Computed values

compound; case; functional; remark; reaction enthalpy at 298 K [eV]
the reaction Cu(hfac)2(g) + 7/3 Al(CH3)3(g) → CuAl2(s) + 1/3 Al(hfac)(CH3)2(g) + CF2CCHCCF(g) + 19/3 CH3F(g) + 10/3 CO(g) + 2/3 HF(g); hfac: hexafluoroacetylacetonate; ωB97M(2) with measured sublimation enthalpies and rev-vdW-DF2's formation energy of the solid; the same calculation in ωB97M-V missed its lab check; 5.58
reaction Cu(acac)2(g) → Cu(s) + 3/2 Hacac(g) + 1/2 CH2CO(g) + 1/2 C2H2(g) + 1/2 CO(g); Hacac: acetylacetone (enol), acac: acetylacetonate; ωB97M(2) with measured sublimation enthalpies; the same calculation in ωB97M-V missed its lab check; 1.46
reaction Ir(CH2CHCH2)(CO)3(g) + 1/3 NH3(g) → Ir(s) + 3/2 C2H2(g) + 3 CO(g) + 3/2 H2(g) + 1/6 N2(g); -; ωB97M(2) with measured sublimation enthalpies; the same calculation in ωB97M-V missed its lab check; 5.04
reaction Rh(acac)(CO)2(g) + 19/6 O3(g) → Rh(s) + 3 CO2(g) + 4 CO(g) + 7/2 H2O(g); acac: acetylacetonate; CCSD(T) with measured sublimation enthalpies; -; -23.87